Relaxed structures from a DFT study of an N vacancy near the interface of pseudomorphic Al0.5Ga0.5N on GaN(0001)

They can include metastable forms and reference structures, such as a clean host or a free molecule. Learned potentials proposed many of the starting structures, and made any amorphous part.

A periodic cell (Al80Ga240N319, charge +3), relaxed in HSE06:
639
Lattice="12.7344 11.0283 0 -12.7344 11.0283 0 0 0 25.6158" pbc="T T T"
N 0.002 1.838 0.724
N -4.777 4.596 0.68
N -1.591 4.595 0.725
N 1.588 4.589 0.68
N 4.777 4.591 0.725
N -0.007 7.349 0.681
N 6.368 7.349 0.681
N -6.37 7.352 0.678
N -3.184 7.354 0.724
N 3.185 7.354 0.747
N -11.141 10.11 0.722
N -7.962 10.108 0.678
N -4.776 10.111 0.723
N -1.599 10.111 0.68
N 1.593 10.111 0.747
N 4.771 10.108 0.701
N 7.965 10.113 0.724
N 11.142 10.108 0.679
N -9.554 12.864 0.679
N -6.366 12.866 0.724
N -3.188 12.866 0.68
N -0.003 12.871 0.725
N 3.181 12.871 0.68
N 6.372 12.871 0.725
N 9.549 12.866 0.68
N -4.778 15.621 0.68
N -1.592 15.626 0.724
N 1.588 15.625 0.68
N 4.777 15.627 0.724
N -3.181 18.382 0.724
N -0.002 18.38 0.678
N 3.185 18.383 0.723
Ga -3.19 3.673 1.324
Ga 0.001 3.673 1.337
Ga 3.178 3.667 1.324
Ga -4.784 6.432 1.324
Ga -1.595 6.432 1.337
Ga 1.575 6.42 1.312
Ga 4.791 6.425 1.326
Ga -9.547 9.194 1.339
Ga -6.376 9.188 1.325
Ga -3.186 9.193 1.337
Ga -0.02 9.183 1.312
Ga 3.187 9.193 1.342
Ga 6.376 9.183 1.312
Ga 9.561 9.193 1.337
Ga -11.138 11.948 1.338
Ga -7.965 11.942 1.325
Ga -4.773 11.949 1.338
Ga -1.602 11.947 1.323
Ga 11.138 11.943 1.324
Ga 1.593 11.966 1.326
Ga 4.773 11.96 1.312
Ga 7.967 11.953 1.337
Ga -6.36 14.702 1.337
Ga -3.188 14.702 1.325
Ga 0.003 14.714 1.337
Ga 3.178 14.712 1.323
Ga 6.373 14.714 1.337
Ga -4.774 17.455 1.323
Ga -1.585 17.466 1.338
Ga 1.587 17.463 1.325
Ga 4.779 17.468 1.338
Ga -0.003 20.216 1.325
N -3.188 3.675 3.292
N -0.004 3.672 3.3
N 3.181 3.673 3.294
N -4.78 6.434 3.291
N -1.595 6.432 3.301
N 1.574 6.419 3.288
N 4.791 6.421 3.296
N -9.55 9.192 3.298
N -6.372 9.189 3.29
N -3.188 9.19 3.3
N -0.022 9.183 3.288
N 6.383 9.183 3.287
N 9.557 9.19 3.3
N -11.142 11.948 3.299
N -7.962 11.946 3.291
N -4.773 11.947 3.299
N -1.595 11.948 3.294
N 7.961 11.95 3.302
N 11.139 11.945 3.291
N 1.589 11.968 3.296
N 4.776 11.966 3.287
N -6.362 14.701 3.3
N -3.185 14.703 3.292
N 0 14.712 3.3
N 3.181 14.708 3.292
N 6.369 14.712 3.3
N -4.774 17.458 3.293
N -1.589 17.465 3.299
N 1.59 17.463 3.291
N 4.776 17.465 3.299
N 0 20.218 3.29
N 3.184 9.191 3.372
Ga -0.002 1.83 3.919
Ga -4.773 4.601 3.922
Ga -1.597 4.591 3.919
Ga 1.586 4.575 3.92
Ga 4.779 4.574 3.916
Ga -0.013 7.346 3.917
Ga 3.181 7.289 3.851
Ga 6.38 7.346 3.916
Ga -6.369 7.355 3.924
Ga -3.192 7.351 3.918
Ga -11.143 10.107 3.921
Ga -7.961 10.109 3.924
Ga -4.785 10.108 3.919
Ga -1.612 10.114 3.92
Ga 1.536 10.14 3.851
Ga 4.83 10.142 3.855
Ga 7.978 10.113 3.916
Ga 11.15 10.11 3.922
Ga -9.551 12.859 3.924
Ga -6.369 12.859 3.919
Ga -3.189 12.869 3.923
Ga -0.015 12.882 3.916
Ga 3.184 12.883 3.916
Ga 6.379 12.882 3.916
Ga 9.556 12.869 3.923
Ga -4.772 15.62 3.922
Ga -1.596 15.629 3.919
Ga 1.591 15.632 3.923
Ga 4.774 15.631 3.919
Ga -3.179 18.379 3.918
Ga 0.002 18.383 3.924
Ga 3.182 18.383 3.921
N -0.002 1.835 5.884
N -4.774 4.598 5.886
N -1.594 4.595 5.886
N 1.59 4.592 5.889
N 4.775 4.591 5.888
N 3.182 7.325 5.879
N -6.368 7.353 5.886
N -3.184 7.352 5.885
N 0 7.353 5.89
N 6.366 7.353 5.89
N -11.143 10.109 5.884
N -7.961 10.11 5.886
N -4.78 10.109 5.883
N -1.596 10.111 5.889
N 1.567 10.123 5.879
N 4.798 10.123 5.881
N 7.961 10.11 5.887
N 11.145 10.109 5.885
N -9.552 12.866 5.888
N -6.368 12.863 5.884
N -3.185 12.867 5.888
N -0.004 12.869 5.888
N 3.183 12.867 5.89
N 6.368 12.869 5.887
N 9.551 12.867 5.888
N -4.776 15.624 5.887
N -1.595 15.625 5.884
N 1.592 15.625 5.887
N 4.773 15.625 5.885
N -3.186 18.38 5.885
N 0 18.381 5.886
N 3.182 18.381 5.884
Ga 3.182 9.19 5.979
Ga -3.187 3.677 6.515
Ga -0.011 3.665 6.507
Ga 3.183 3.666 6.511
Ga -4.781 6.436 6.515
Ga -1.605 6.427 6.515
Ga 1.572 6.418 6.496
Ga 4.792 6.417 6.495
Ga -9.552 9.191 6.516
Ga -6.373 9.19 6.515
Ga -3.199 9.187 6.507
Ga -0.023 9.182 6.495
Ga 6.389 9.182 6.495
Ga 9.563 9.187 6.507
Ga -11.144 11.943 6.515
Ga -7.96 11.943 6.516
Ga -4.778 11.944 6.514
Ga 11.143 11.944 6.514
Ga -1.6 11.952 6.511
Ga 1.587 11.971 6.495
Ga 4.778 11.972 6.495
Ga 7.965 11.952 6.511
Ga -6.36 14.694 6.507
Ga -3.182 14.705 6.515
Ga -0.003 14.718 6.507
Ga 3.183 14.72 6.516
Ga 6.367 14.718 6.507
Ga -4.764 17.455 6.515
Ga -1.589 17.464 6.514
Ga 1.593 17.468 6.516
Ga 4.772 17.468 6.516
Ga 0.004 20.218 6.515
N -3.19 3.677 8.476
N -0.019 3.665 8.473
N 3.183 3.68 8.479
N -4.778 6.437 8.475
N -1.591 6.434 8.481
N 1.574 6.43 8.469
N 4.79 6.43 8.471
N -9.552 9.192 8.478
N -6.373 9.19 8.475
N -3.201 9.181 8.472
N -0.012 9.178 8.469
N 6.378 9.178 8.468
N 9.565 9.181 8.472
N -11.146 11.948 8.479
N -7.959 11.949 8.476
N -4.772 11.942 8.477
N -1.588 11.946 8.479
N 7.953 11.946 8.481
N 11.137 11.943 8.475
N 1.596 11.962 8.471
N 4.769 11.963 8.468
N -6.351 14.694 8.473
N -3.18 14.705 8.476
N 0 14.723 8.473
N 3.182 14.701 8.478
N 6.364 14.723 8.472
N -4.779 17.463 8.478
N -1.592 17.465 8.477
N 1.593 17.464 8.476
N 4.772 17.464 8.478
N 0.004 20.218 8.475
Ga -0.007 1.821 9.116
Ga 1.56 4.526 9.117
Ga 4.804 4.525 9.12
Ga -4.771 4.609 9.114
Ga -1.605 4.59 9.118
Ga -3.196 7.346 9.118
Ga -0.023 7.339 9.138
Ga 6.39 7.34 9.138
Ga -6.372 7.356 9.112
Ga -11.141 10.107 9.115
Ga -7.963 10.108 9.112
Ga -4.795 10.106 9.116
Ga -1.666 10.117 9.117
Ga 8.031 10.116 9.12
Ga 11.16 10.108 9.113
Ga -6.365 12.849 9.116
Ga -9.551 12.851 9.114
Ga -3.194 12.872 9.114
Ga -0.044 12.927 9.12
Ga 3.183 12.894 9.138
Ga 6.407 12.927 9.12
Ga 9.561 12.872 9.114
Ga -4.765 15.62 9.115
Ga -1.599 15.636 9.117
Ga 1.595 15.639 9.115
Ga 4.77 15.638 9.118
Ga -3.176 18.374 9.118
Ga 0.004 18.384 9.112
Ga 3.181 18.386 9.115
Ga 5.131 10.315 9.249
Ga 3.181 6.94 9.253
Ga 1.234 10.313 9.253
N -0.005 1.837 11.072
N -4.775 4.596 11.068
N -1.596 4.593 11.074
N 1.593 4.6 11.065
N 4.772 4.597 11.071
N 3.18 7.342 11.082
N -6.366 7.354 11.067
N -3.187 7.351 11.074
N 0 7.353 11.078
N 6.369 7.353 11.078
N -11.146 10.109 11.073
N -7.958 10.112 11.067
N -4.779 10.108 11.072
N -1.587 10.109 11.065
N 1.581 10.112 11.083
N 4.782 10.114 11.076
N 7.952 10.106 11.071
N 11.143 10.111 11.067
N -9.55 12.87 11.067
N -6.37 12.865 11.072
N -3.181 12.866 11.068
N -0.001 12.863 11.071
N 3.185 12.869 11.078
N 6.36 12.863 11.071
N 9.55 12.866 11.067
N -4.774 15.624 11.068
N -1.596 15.622 11.073
N 1.592 15.624 11.069
N 4.772 15.622 11.074
N -3.188 18.379 11.074
N 0.001 18.382 11.067
N 3.18 18.379 11.073
Ga -3.19 3.674 11.72
Ga -0.008 3.668 11.713
Ga 3.18 3.666 11.725
Ga -4.784 6.434 11.72
Ga -1.608 6.425 11.716
Ga 4.811 6.414 11.746
Ga -9.55 9.192 11.706
Ga -6.374 9.189 11.718
Ga -3.195 9.188 11.713
Ga 3.184 9.191 11.705
Ga 9.563 9.188 11.713
Ga -11.142 11.945 11.707
Ga -7.963 11.943 11.718
Ga -4.776 11.946 11.709
Ga -1.602 11.949 11.726
Ga 11.14 11.944 11.72
Ga 1.593 11.989 11.746
Ga 7.966 11.952 11.714
Ga -6.358 14.696 11.713
Ga -3.185 14.702 11.721
Ga -0.001 14.718 11.713
Ga 3.18 14.723 11.727
Ga 6.369 14.717 11.713
Ga -4.762 17.451 11.727
Ga -1.586 17.464 11.709
Ga 1.589 17.466 11.718
Ga 4.775 17.469 11.707
Ga 0 20.217 11.718
Ga 1.553 6.412 11.757
Ga -0.038 9.168 11.757
Ga 6.397 9.168 11.757
Ga 4.771 11.986 11.757
N 3.214 9.208 13.635
N -3.215 3.659 13.681
N 0.031 3.696 13.658
N 3.152 3.662 13.681
N -4.806 6.416 13.681
N 1.56 6.417 13.693
N -1.561 6.452 13.66
N 4.805 6.452 13.67
N -9.521 9.208 13.656
N -6.398 9.173 13.68
N -3.151 9.209 13.658
N -0.03 9.172 13.693
N 6.335 9.172 13.692
N 9.578 9.209 13.658
N -7.99 11.932 13.68
N -1.621 11.929 13.681
N 4.743 11.929 13.692
N 11.11 11.93 13.68
N -11.113 11.967 13.656
N -4.745 11.965 13.657
N 1.622 11.965 13.671
N 7.986 11.964 13.658
N -6.339 14.724 13.658
N -3.215 14.687 13.681
N 0.03 14.72 13.658
N 3.152 14.685 13.684
N 6.396 14.72 13.658
N -4.808 17.445 13.684
N 1.56 17.443 13.68
N -1.563 17.479 13.657
N 4.805 17.478 13.657
N -0.032 20.201 13.68
Ga 0.002 1.837 14.284
Al -4.777 4.596 14.271
Ga -1.592 4.594 14.288
Al 1.589 4.586 14.28
Ga 4.777 4.587 14.295
Al -0.01 7.347 14.288
Al 6.372 7.347 14.287
Al -6.37 7.353 14.269
Ga -3.186 7.354 14.288
Ga 3.186 7.353 14.297
Ga -11.14 10.11 14.282
Al -7.962 10.108 14.267
Ga -4.777 10.111 14.284
Al -1.602 10.112 14.28
Ga 1.593 10.111 14.297
Al 4.773 10.109 14.281
Ga 7.969 10.115 14.295
Al 11.143 10.109 14.27
Al -9.553 12.862 14.27
Ga -6.366 12.865 14.284
Al -3.189 12.867 14.271
Ga -0.006 12.873 14.296
Al 3.181 12.874 14.287
Ga 6.377 12.873 14.295
Al 9.551 12.867 14.271
Al -4.777 15.621 14.273
Ga -1.591 15.627 14.286
Al 1.589 15.626 14.273
Ga 4.778 15.629 14.287
Ga -3.178 18.382 14.288
Al -0.001 18.381 14.269
Ga 3.185 18.384 14.282
N 0.027 1.856 16.236
N -4.809 4.576 16.162
N -1.564 4.612 16.238
N 1.559 4.578 16.166
N 4.803 4.613 16.241
N -6.4 7.333 16.16
N -0.033 7.334 16.17
N 6.333 7.334 16.17
N -3.155 7.369 16.238
N 3.211 7.372 16.239
N -11.115 10.127 16.234
N -7.992 10.092 16.159
N -4.747 10.126 16.236
N -1.624 10.091 16.166
N 1.622 10.124 16.239
N 4.738 10.088 16.164
N 7.985 10.126 16.241
N 11.108 10.091 16.161
N -9.584 12.85 16.16
N -3.216 12.847 16.162
N 3.15 12.847 16.17
N 9.516 12.847 16.161
N -6.339 12.884 16.236
N 0.028 12.882 16.241
N 6.394 12.882 16.241
N -4.809 15.605 16.163
N -1.564 15.64 16.237
N 1.558 15.604 16.163
N 4.803 15.639 16.238
N -3.157 18.397 16.238
N -0.034 18.362 16.16
N 3.211 18.397 16.235
Ga -3.195 3.67 16.812
Al 0.003 3.678 16.809
Ga 3.173 3.668 16.816
Ga -4.788 6.428 16.811
Al -1.59 6.435 16.812
Ga 1.581 6.426 16.82
Al 4.781 6.436 16.814
Al -9.546 9.194 16.803
Ga -6.378 9.185 16.809
Al -3.181 9.193 16.809
Ga -0.012 9.185 16.82
Al 3.188 9.194 16.82
Ga 6.357 9.185 16.82
Al 9.557 9.193 16.809
Ga -7.969 11.941 16.809
Ga -1.604 11.943 16.817
Ga 4.765 11.942 16.82
Ga 11.132 11.942 16.811
Al -11.138 11.95 16.805
Al -4.771 11.95 16.806
Al 1.596 11.952 16.815
Al 7.965 11.952 16.812
Al -6.361 14.706 16.809
Ga -3.193 14.699 16.812
Al 0.005 14.71 16.809
Ga 3.173 14.703 16.816
Al 6.371 14.71 16.809
Ga -4.783 17.454 16.817
Al -1.586 17.465 16.806
Ga 1.582 17.458 16.81
Al 4.779 17.466 16.805
Ga -0.009 20.214 16.809
N 0.033 3.697 18.699
N -1.558 6.453 18.701
N 4.807 6.454 18.703
N -9.518 9.21 18.694
N -3.15 9.21 18.699
N 3.216 9.21 18.706
N 9.583 9.21 18.699
N -11.109 11.968 18.695
N -4.742 11.968 18.697
N 1.625 11.965 18.703
N 7.992 11.967 18.701
N -6.334 14.725 18.699
N 0.033 14.724 18.699
N 6.4 14.723 18.699
N -1.559 17.481 18.697
N 4.809 17.481 18.696
N -3.216 3.658 18.766
N 3.151 3.659 18.769
N -4.808 6.415 18.765
N 1.561 6.416 18.771
N -6.399 9.172 18.764
N -0.031 9.173 18.772
N 6.333 9.173 18.771
N -7.991 11.93 18.764
N -1.624 11.929 18.77
N 4.743 11.928 18.771
N 11.11 11.93 18.765
N -3.216 14.686 18.766
N 3.151 14.686 18.769
N -4.808 17.444 18.769
N 1.559 17.443 18.765
N -0.033 20.201 18.764
Ga 0.008 1.842 19.338
Al -4.782 4.593 19.337
Ga -1.585 4.599 19.34
Al 1.585 4.591 19.34
Ga 4.783 4.599 19.342
Al -6.374 7.35 19.335
Al -0.007 7.349 19.343
Al 6.361 7.349 19.342
Ga -3.177 7.357 19.339
Ga 3.191 7.357 19.347
Ga -11.135 10.114 19.335
Al -7.966 10.106 19.334
Ga -4.769 10.115 19.337
Al -1.6 10.106 19.341
Ga 1.599 10.115 19.347
Al 4.769 10.106 19.346
Ga 7.968 10.114 19.342
Al 11.137 10.106 19.336
Al -9.557 12.862 19.337
Ga -6.36 12.87 19.338
Al -3.191 12.864 19.338
Ga 0.007 12.872 19.342
Al 3.177 12.864 19.342
Ga 6.375 12.872 19.342
Al 9.545 12.864 19.338
Al -4.782 15.62 19.338
Ga -1.585 15.629 19.338
Al 1.585 15.622 19.338
Ga 4.783 15.63 19.339
Ga -3.175 18.386 19.339
Al -0.006 18.378 19.335
Ga 3.191 18.386 19.336
N -4.811 4.575 21.228
N 1.556 4.576 21.232
N -6.403 7.332 21.226
N -0.035 7.333 21.234
N 6.331 7.333 21.234
N -7.995 10.09 21.226
N -1.627 10.089 21.232
N 4.739 10.089 21.237
N 11.107 10.09 21.227
N -9.586 12.846 21.227
N -3.219 12.847 21.229
N 3.148 12.846 21.234
N 9.515 12.847 21.229
N -4.811 15.604 21.229
N 1.556 15.604 21.228
N -0.036 18.361 21.226
N 0.03 1.856 21.297
N -1.562 4.613 21.298
N 4.805 4.614 21.301
N -3.154 7.37 21.298
N 3.213 7.371 21.306
N -11.113 10.127 21.295
N -4.746 10.127 21.296
N 1.622 10.127 21.306
N 7.988 10.127 21.301
N -6.338 12.884 21.297
N 0.03 12.884 21.301
N 6.396 12.884 21.301
N -1.562 15.641 21.297
N 4.805 15.642 21.297
N -3.154 18.398 21.298
N 3.213 18.399 21.295
Ga -3.195 3.671 21.864
Al 0.004 3.678 21.866
Ga 3.173 3.668 21.864
Ga -4.787 6.428 21.863
Al -1.589 6.436 21.866
Ga 1.581 6.427 21.869
Al 4.78 6.436 21.871
Al -9.546 9.194 21.863
Ga -6.379 9.185 21.862
Al -3.181 9.193 21.865
Ga -0.012 9.185 21.869
Al 3.188 9.194 21.875
Ga 6.357 9.185 21.869
Al 9.557 9.193 21.865
Al -11.138 11.95 21.864
Ga -7.97 11.941 21.863
Ga -1.604 11.943 21.864
Ga 4.765 11.943 21.869
Ga 11.133 11.942 21.863
Al -4.771 11.95 21.865
Al 1.596 11.951 21.871
Al 7.965 11.951 21.866
Al -6.362 14.706 21.866
Ga -3.194 14.699 21.864
Al 0.005 14.709 21.866
Ga 3.173 14.702 21.864
Al 6.372 14.709 21.866
Ga -4.784 17.455 21.864
Al -1.586 17.465 21.865
Ga 1.581 17.458 21.862
Al 4.78 17.466 21.864
Ga -0.01 20.213 21.862
N -3.218 3.657 23.824
N 0.034 3.696 23.762
N 3.149 3.655 23.824
N -4.81 6.415 23.823
N 1.559 6.414 23.833
N -1.558 6.453 23.762
N 4.808 6.454 23.77
N -9.516 9.211 23.759
N -6.402 9.171 23.821
N -3.15 9.211 23.761
N -0.034 9.172 23.832
N 3.218 9.211 23.776
N 6.332 9.172 23.832
N 9.586 9.211 23.761
N -7.993 11.928 23.822
N -1.627 11.929 23.825
N 4.742 11.927 23.832
N 11.108 11.928 23.823
N -11.108 11.968 23.76
N -4.741 11.968 23.761
N 1.626 11.967 23.77
N 7.994 11.969 23.762
N -6.332 14.724 23.762
N -3.218 14.685 23.824
N 0.034 14.726 23.762
N 3.149 14.687 23.824
N 6.402 14.726 23.762
N -4.809 17.442 23.824
N 1.558 17.443 23.822
N -1.557 17.482 23.761
N 4.81 17.483 23.76
N -0.034 20.199 23.821
Ga 0.005 1.839 24.383
Al -4.779 4.595 24.393
Ga -1.588 4.597 24.384
Al 1.587 4.589 24.392
Ga 4.78 4.593 24.382
Al -0.007 7.349 24.392
Al 6.367 7.349 24.392
Al -6.372 7.351 24.392
Ga -3.181 7.356 24.383
Ga 3.188 7.354 24.391
Ga -11.137 10.112 24.383
Al -7.964 10.107 24.392
Ga -4.773 10.113 24.383
Al -1.6 10.11 24.392
Ga 1.595 10.113 24.391
Al 4.772 10.108 24.401
Ga 7.968 10.115 24.382
Al 11.141 10.108 24.392
Al -9.555 12.862 24.393
Ga -6.363 12.867 24.384
Al -3.19 12.865 24.393
Ga 0 12.873 24.382
Al 3.18 12.869 24.392
Ga 6.376 12.873 24.382
Al 9.549 12.865 24.393
Al -4.779 15.621 24.393
Ga -1.588 15.628 24.384
Al 1.587 15.625 24.393
Ga 4.78 15.63 24.383
Ga -3.177 18.384 24.383
Al -0.003 18.38 24.392
Ga 3.188 18.385 24.383
